First-principles data

Within r2SCAN + transition-state theory with r2SCAN vibrations, the Si vacancy on Si/W-terminated C11b WSi2(103) (ideal cut) (remark: this method missed its lab check on pure metals' adatoms; this ideal face wouldn't be stable in equilibrium; may not be converged with the cell's size) is found to have a log10 [δ_sD_s (cm³/s)] across [010], 100 °C, stoichiometric compound of -48.0, a log10 [δ_sD_s (cm³/s)] across [010], 300 °C, stoichiometric compound of -34.4 and a log10 [δ_sD_s (cm³/s)] across [010], 400 °C, stoichiometric compound of -30.6.